| compound | system | theory | remark | result |
|---|---|---|---|---|
| anatase TiO2 with 1 Zr for Ti in 8 formula units | (001) film at 0% biaxial strain, space group P-42m, the ideal anatase cell's axes a ≤ b, single domain at 0 K and fixed strain | PBEsol | the same calculation in r2SCAN+rVV10 missed its lab check | directionally averaged static relative permittivity ε_r 71.9; out-of-plane static dielectric constant 27.3; static dielectric constant ε_0 in the a direction 94.2; static κ along the b axis 94.2; c-axis static κ 27.3 |
| monoclinic (P21/c) HfO2 with Ce on 6.25% of the cation sites, with the dopants filling adjacent cation planes in turn, normal to the polar phase's b axis | stress-free, Hf30Ce2O64 cell | r²SCAN+rVV10 | - | direction-averaged clamped-strain static permittivity 18.2; minimum principal static dielectric constant (clamped, constant strain) 15.1; intermediate principal value of the clamped static dielectric tensor 18.9; maximum principal value of the clamped static dielectric tensor (constant strain) 20.7 |
| Ba-substituted polar orthorhombic Hf0.5Zr0.5O2 with Ba on 3.12% of cation sites and 1.56% of the O sites vacant to compensate it | (111)-oriented film at +2% biaxial strain, single Zr16Hf15BaO63 special quasirandom structure | PBEsol | not checked against measurements | direction-averaged clamped-strain static permittivity 27.2; out-of-plane static relative permittivity of the film, strain-clamped 25.3; ⟨ε_∞⟩ 5.29; clamped static relative permittivity along a (long axis) 23.3; low-frequency dielectric constant along [010], clamped cell 29.3; static dielectric tensor component ε_33 at fixed strain, with 3 along the polar axis c 29.0 |
| BaTiO3 perovskite | (110) film at +2% biaxial strain, space group Cm, pseudocubic axes a ≤ b, single domain at 0 K and fixed strain | PBEsol | the same calculation in r2SCAN+rVV10 missed its lab check; the cell is polar, so this may be a frozen ferroelectric's response | directionally averaged static relative permittivity ε_r 39.2; out-of-plane static dielectric constant 46.4; static dielectric constant ε_0 in the a direction 42.7; static κ along the b axis 42.6; c-axis static κ 32.4 |
| monoclinic ZrO2 (P21/c) alloyed with La and Nb at 12.5% and 12.5% of the metal sites, respectively | zero stress, one Zr24La4Nb4O64 special quasirandom structure (SQS) | HSE06 | - | direction-averaged clamped-strain static permittivity 26.7; minimum principal static dielectric constant (clamped, constant strain) 18.5; intermediate principal value of the clamped static dielectric tensor 24.3; maximum principal value of the clamped static dielectric tensor (constant strain) 37.3 |
| Y-substituted polar orthorhombic HfO2 with Y on 6.25% of cation sites and 1.56% of the O sites vacant to compensate it | (001)-oriented film at +3% biaxial strain, single Hf30Y2O63 special quasirandom structure | LDA | not checked against measurements | direction-averaged clamped-strain static permittivity 24.7; out-of-plane static relative permittivity of the film, strain-clamped 24.6; ⟨ε_∞⟩ 5.07; clamped static relative permittivity along a (long axis) 21.0; low-frequency dielectric constant along [010], clamped cell 28.3; static dielectric tensor component ε_33 at fixed strain, with 3 along the polar axis c 24.6 |
| tetragonal (P42/nmc) HfO2 with Si on 6.25% of the cation sites and uncompensated vacancies on 1.56% of the O sites | stress-free, one quasi-random Hf30Si2O63 cell | LDA | the same calculation in r2SCAN+rVV10 missed its lab check; the tetragonal cell is distorted, and is tetragonal only on average | direction-averaged clamped-strain static permittivity 40.9; minimum principal static dielectric constant (clamped, constant strain) 20.1; intermediate principal value of the clamped static dielectric tensor 44.2; maximum principal value of the clamped static dielectric tensor (constant strain) 58.4 |
| La-substituted polar orthorhombic Hf0.75Zr0.25O2 with La on 12.5% of cation sites and 3.12% of the O sites vacant to compensate it | zero stress, one Hf21Zr7La4O62 special quasirandom structure (SQS) | LDA | - | direction-averaged clamped-strain static permittivity 25.5; clamped static relative permittivity along a (long axis) 22.4; low-frequency dielectric constant along [010], clamped cell 25.1; static dielectric tensor component ε_33 at fixed strain, with 3 along the polar axis c 29.0 |
| perovskite CaTiO3 with 3 Y for Ca and 3 Al for Ti in 8 formula units | one quasi-random cell, stress-free, space group P1, pseudocubic axes a ≤ b ≤ c, single domain at 0 K and fixed strain | r²SCAN+rVV10 with PBEsol's Born charges and ε∞ | this method missed its lab check; the perovskite cell's tilts and polarity may come from its cation order; the cell is polar, so this may be a frozen ferroelectric's response; r2SCAN+rVV10 overestimates undoped CaTiO3's permittivity | directionally averaged static relative permittivity ε_r 53.0; static dielectric constant ε_0 in the a direction 56.2; static κ along the b axis 64.7; c-axis static κ 38.0 |
| perovskite cell of 8 CaTiO3 units with 5 of its titanium atoms replaced by tin | single quasirandom supercell, lattice fixed at its zero-stress parameters, P1 symmetry, a ≤ b ≤ c in pseudocubic notation, single-domain state at 0 K | LDA | the same calculation in r2SCAN+rVV10 missed its lab check; the cell is polar, so this may be a frozen ferroelectric's response; r2SCAN+rVV10 overestimates undoped CaTiO3's permittivity | directionally averaged static relative permittivity ε_r 31.7; static dielectric constant ε_0 in the a direction 44.4; static κ along the b axis 21.9; c-axis static κ 28.8 |
| tetragonal (P42/nmc) Hf0.5Zr0.5O2 with Mg on 3.12% of the cation sites and compensating vacancies on 1.56% of the O sites | clamped to the polar phase's (001) plane at +1% biaxial strain, in its own lowest orientation, one quasi-random Zr16Hf15MgO63 cell | r²SCAN+rVV10 | this method missed its lab check; the tetragonal cell is distorted, and is tetragonal only on average | direction-averaged clamped-strain static permittivity 41.0; static permittivity normal to the film at fixed strain, with its fourfold axis in the film's plane 52.1; minimum principal static dielectric constant (clamped, constant strain) 19.3; intermediate principal value of the clamped static dielectric tensor 48.0; maximum principal value of the clamped static dielectric tensor (constant strain) 55.6 |
| polar Pca2₁ phase of ZrO2 with 3.12 cat.% Ga and F on 1.56% of anion sites | zero stress, one Zr31GaO63F special quasirandom structure (SQS) | HSE06 | - | direction-averaged clamped-strain static permittivity 24.7; clamped static relative permittivity along a (long axis) 20.8; low-frequency dielectric constant along [010], clamped cell 26.5; static dielectric tensor component ε_33 at fixed strain, with 3 along the polar axis c 26.9 |
| ZrO2 in the monoclinic P21/c phase with cation-site fractions of 3.12% Al and 3.12% Gd and a compensating O-site vacancy fraction of 1.56% | zero stress, one Zr30AlGdO63 special quasirandom structure (SQS) | HSE06 | - | direction-averaged clamped-strain static permittivity 19.4; minimum principal static dielectric constant (clamped, constant strain) 16.8; intermediate principal value of the clamped static dielectric tensor 20.2; maximum principal value of the clamped static dielectric tensor (constant strain) 21.1 |
| rutile-structured TiO2 with Y-for-Ti and F-for-O substitutions (1 and 1, respectively, per 8-f.u. supercell) | single-domain Cm phase, lowest-energy configuration sampled, clamped at its stress-free lattice, 0 K, parent rutile axes ordered a ≤ b | LDA | the same calculation in r2SCAN+rVV10 missed its lab check; undoped rutile TiO2 comes out much too soft | directionally averaged static relative permittivity ε_r 65.4; static dielectric constant ε_0 in the a direction 66.4; static κ along the b axis 66.4; c-axis static κ 63.5 |
| vacancy-compensated Gd-doped ZrO2 (monoclinic, P21/c) with 6.25% Gd on cation sites and 1.56% vacancies on O sites | Zr30Gd2O63 SQS supercell, one configuration, matched to the polar phase's (001) plane at +3% biaxial strain, own lowest-energy orientation | r²SCAN | not checked against measurements | direction-averaged clamped-strain static permittivity 20.4; out-of-plane static dielectric constant at constant strain, long and twofold axes lying in the film plane 22.1; ⟨ε_∞⟩ 4.76; minimum principal static dielectric constant (clamped, constant strain) 17.7; intermediate principal value of the clamped static dielectric tensor 21.4; maximum principal value of the clamped static dielectric tensor (constant strain) 22.2 |
| vacancy-compensated Sc-doped ZrO2 (monoclinic, P21/c) with 6.25% Sc on cation sites and 1.56% vacancies on O sites | Zr30Sc2O63 SQS supercell, one configuration, matched to the polar phase's (111) plane at -1% biaxial strain, own lowest-energy orientation | r²SCAN | not checked against measurements; the monoclinic phase is strongly distorted | direction-averaged clamped-strain static permittivity 24.5; strain-clamped static permittivity along the film normal, long axis at ~55° and twofold axis at ~55° to the normal, normal within its acute angle 22.3; ⟨ε_∞⟩ 4.80; minimum principal static dielectric constant (clamped, constant strain) 17.3; intermediate principal value of the clamped static dielectric tensor 23.8; maximum principal value of the clamped static dielectric tensor (constant strain) 32.4 |